Simulation summary

Crystal	Space group	System	Method	Remark	Result	lab value
LaLu₃Te₄F₄	Imm2	-	DFT-r2SCAN	doubtful	static dielectric constant 26	-
ordered Ga₀.₅Al₀.₅S	P6̄m2	-	vdW-DF2	-	volume 24 Å³ per atom	-
Zr₂VCN	C2	-	HSE12s	-	theoretical band gap 0.0 eV	-
BaIn₂P₂	P6₃/mmc	-	PET-OMat-S (machine-learned potential)	-	shear modulus (Hill average) 32.03 GPa; Young's modulus (Hill average) 77.91 GPa; elastic constant C11 82.97 GPa; elastic constant C12 23.92 GPa; elastic constant C13 26.39 GPa; elastic constant C33 93.08 GPa	-
IrCu₄Al₃	P3m1	-	DFT-r2SCAN	-	density 8.223 g/cm³; mean distance to the nearest neighbour 2.531 Å; lattice constant a 2.742 Å; lattice constant c 16.35 Å; mean distance from the Ir site to its 12 nearest neighbours 2.665 Å	-
Hf₃TaN₄	Pmm2	+2.25% uniaxial strain along [100]	DFT-r2SCAN	-	resistivity at 300 K 26 μΩ cm	-
Cu2ZnHfS4	I-42m	-	DFT-r2SCAN	-	volume 20 Å³ per atom	-
Ag2ZnGeS2Te2	Fmm2	-	HISS	-	volume 26 Å³ per atom	-
Ag₂Al₂Se₃Te	C2	-1% biaxial strain in the (001) plane	DFT-r2SCAN	-	theoretical band gap 1.7 eV	-
In₂Al₃GaAs₄Sb₂	Cm	-	PBE0+SOC	-	energy of mixing from InGa2As2Sb and InAl2As2Sb in the Cm structure 0.850 meV/atom	-
Rb₂Mg₂AsBi	P4mm	-	PET-OMat-S (machine-learned potential)	-	bulk modulus 19 GPa	-
In2Al5Sb4As3	R3m	at 1 GPa	DFT-PBEsol	without LO-TO splitting	highest zone-center phonon frequency 368 cm⁻¹	-
PbCd₂Se₃	Imm2	-	DFT-PBEsol	-	mean electron effective mass 0.35 electron masses	-
CsRbThGeS₄	P2/m	-	DFT-PBEsol	-	volume 28 Å³ per atom	-
MgCdZn₄Se₄STe	P1	-	DFT-r2SCAN	-	hole mass (harmonic mean over directions) 0.367 m_e; highest zone-centre vibration of the computed cell 339.9 cm⁻¹; energy of mixing from Mg2Zn4Se4STe and Cd2Zn4Se4STe in the P1 structure 3.499 meV/atom	-
LiCuAl₂SeTe₃	P1	-	DFT-PBEsol	-	hole mass (harmonic mean over directions) 0.375 m_e; shear modulus (Hill average) 19.48 GPa; Young's modulus (Hill average) 51.09 GPa; highest zone-centre vibration of the computed cell 374.9 cm⁻¹; energy of mixing from Cu2Al2SeTe3 and Li2Al2SeTe3 in the C2 structure 7.740 meV/atom; Poisson's ratio (Hill average) 0.311	-
LiScPb₂O₆	R3	+1.6% uniaxial strain along [11-20]	MACE-MPA-0 (machine-learned potential)	-	volume 13 Å³ per atom	-
wurtzite InN	P6₃mc	-	PBEsol on HSE06 bands with spin–orbit coupling	-	hole mobility at 300 K (in the basal plane) 57.31 cm²/(V s); hole mobility at 300 K (along c) 48.27 cm²/(V s); hole mobility at 300 K (along the stress) 57.31 cm²/(V s); hole mobility at 300 K (across the stress, on average) 52.79 cm²/(V s)	hole mobility 30 cm²/(V s) (wurtzite, 300 K)
NiAs-type SnCu	-	-1.2% biaxial strain in the (10-10) plane	PET-OMAD-S (machine-learned potential)	without LO-TO splitting	highest zone-center phonon frequency 250 cm⁻¹	-
B₂NP	Pmn2₁	-	LDA (VWN)	doubtful: the gap is so narrow that the bands may be inverted	mean electron effective mass 0.71 electron masses	-
Mg₂PbSiPAs₃	P1	-	r2SCAN+rVV10	-	formation energy -0.3 eV per atom	-
TiSiC₂	R3m	+1% biaxial strain in the (0001) plane	DFT-r2SCAN	-	lowest optical phonon at the zone centre (negative if imaginary) 89.21 cm⁻¹; mean electronic relative permittivity 11.96; long-wavelength refractive index (mean over directions) 3.459	-
In₂AlGaSSe₃	Cm	-	HSE06+D3	-	mean distance from Ga to its 4 nearest neighbours 2.486 Å; mean distance from Al to its 4 nearest neighbours 2.436 Å	-
InAlO₃	Cmc2₁	-	rVV10	-	volume 13 Å³ per atom	-
ordered AgBr₀.₂I₀.₈	I4/mmm	+2% biaxial strain in the (110) plane	DFT-PBEsol	-	mean electronic relative permittivity 7.744; long-wavelength refractive index (mean over directions) 2.783	-
ScInPbCl₆	P312	-	OFR2	-	volume 30 Å³ per atom	-
BaTiP₂	C2/m	-	optB88-vdW	-	theoretical band gap 0.0 eV	-
TeSe₂	C2	+1.6% uniaxial strain along [010], other dimensions held	HSE06+D3	-	theoretical smallest direct gap 1.835 eV	-
W₂Mo₂Ge₃Si₅	P4mm	-	SevenNet-l3i5 (machine-learned potential)	without LO-TO splitting	highest zone-center phonon frequency 469 cm⁻¹	-
Ag₂Ga₂Te₃S	C2	-	B1WC	doubtful: it includes the strain energy of another functional's geometry	energy of mixing from AgGaS2 and AgGaTe2 in the I-42d structure 20.87 meV/atom	-
CsBrF₂	R3̄m	+1.5% biaxial strain in the (0001) plane, other dimensions held	AM05	-	theoretical smallest direct gap 3.265 eV	-
3R-MoSe₂	-	+0.5% uniaxial strain along [1-100]	r2SCAN+D3(BJ)	-	lowest optical phonon at the zone centre (negative if imaginary) 170.6 cm⁻¹	-